Computed values

Within PBEsol, a neutral Pt-on-Ni antisite in PtNiAl2 (space group I4/mmm, no. 139) (32-atom supercell, referenced to the pure elements) is found to have a formation energy of -0.46 eV.